DFT results

Crystal	System	Functional	Remark	Ru 3d5/2 CLS relative to the substrate component [eV]
bare RuAl(110) surface	surface Ru atom (bonded to 6 Al and 4 Ru, and to O and Mo of the adsorbate; 0.1 Å below the adsorbate-free surface's top heavy atom) beside reacted MoO2Cl2 (split into Cl2MoO (on Al and Ru) and O (on Al and Ru)), adsorption density 1.00 nm⁻²	PBEsol ΔSCF on r²SCAN+rVV10 geometries	its lab check passed, but had no case like this; other products may be lower	0.79